When a struck Te lattice atom in Sb2Te3 (tetradymite, CN = 6 (Sb), 140-atom cell, T = 0 K, r2SCAN+rVV10 cell parameters, knock-on direction ≈3° off [10-10] and 36° off the line to a bonded neighbour, straight path missing the Sb atom 2.6 Å ahead by 1.9 Å, E_PKA = 10.9 eV, single trajectory) is calculated with r2SCAN molecular dynamics (remark: an atom ends near the limit at which its site counts as vacant), the number of surviving Sb vacancies is 1 and the number of surviving Te vacancies is 0.00.